PBE+D3(BJ) run on GeSiS2O2 (space group C2) (remark: doubtful: it includes the strain energy of another functional's geometry) finished: mixing energy relative to GeSiO4 and GeSiS4 in the I-4 structure = 62.93 meV/atom